DFT results

## Y4FeRuNi2 (space group I4/mmm)
PET-OMat-S (machine-learned potential) results
transverse sound velocity v_t of the polycrystalline aggregate: 2.272 km/s
θ_D from elastic constants: 281.7 K

## CsVN2 (space group Fd-3m)
r2SCAN meta-GGA results
density ρ: 4.892 g/cc
avg. NN distance r_NN: 2.213 Å
lattice parameter a: 8.317 Å
mean nearest-neighbour (NN) distance of cesium for a coordination number of 20: 3.509 Å

## ScCu3 (space group Fm-3m)
BEEF-vdW results
electronic density of states near the Fermi level (within about 0.2 eV): 0.693 states/eV per atom
mean Fermi velocity ⟨v_F⟩: 4.874 10⁵ m/s

## Cu2CoSnSe4 (space group I-42m)
DFT (PBEsol) results
net magnetic moment μ: 0.00 Bohr magnetons per atom

## FeAg2Cu (space group P4/mmm, tetragonal)
r2SCAN+rVV10 results
theoretical electronic band gap: 0.00 eV

## WMo3S6Te2 (space group P3m1, trigonal), under biaxial strain of +1.2% in the (0001) plane
rVV10 results
frequency of the lowest Γ-point optical mode (negative values denote imaginary frequencies): 16.41 cm^-1

## hexagonal LiO (space group P6_3/mmc, hexagonal), under biaxial strain of +2% in the (11-20) plane, other dimensions fixed
r2SCAN meta-GGA results
elastic strain energy: 3.751 meV per atom
mean in-plane stress σ_∥ (positive = tensile): 3.586 GPa

## K2NiF4-type Rb2MgF4 (space group I4/mmm, tetragonal), uniaxially strained by +3% along [100]
DFT-LDA results
elastic strain energy: 3.590 meV per atom
σ (uniaxial, tension positive): 2.488 GPa

## V3SnN (space group Pm-3m, cubic)
DFT-LDA results
mean atomic volume: 12.3 Å³/atom

## Ga7P6Sb (space group R3m, rhombohedral), using the In7P6Sb cell parameters
HISS results
theoretical electronic band gap: 0.00 eV

## CdHgZn2S4 (space group P-42m)
DFT (PBEsol) results
frequency of the lowest Γ-point optical mode (negative values denote imaginary frequencies): 41.28 cm^-1

## LaCo3Pd2 (space group Cmmm, orthorhombic)
r2SCAN+SOC results
net magnetic moment μ: 0.84 Bohr magnetons per atom

## Ge2TeS2 (space group Cc, monoclinic)
r2SCAN meta-GGA results
mean atomic volume: 35.5 Å³/atom

## Hf3TaCN3 (space group P4/mmm, tetragonal)
MACE-MPA-0 (machine-learned potential) results
remark: without LO-TO splitting
ω_max(Γ): 581 cm^-1

## Ti2VB6 (space group P6/mmm, hexagonal)
r2SCAN meta-GGA results
electron-phonon resistivity at 300 K: 7.1 μΩ·cm

## Ti3Zn2Ga (space group P4/mmm, tetragonal)
HSE06 hybrid DFT results
electronic density of states near the Fermi level (within about 0.2 eV): 0.685 states/eV per atom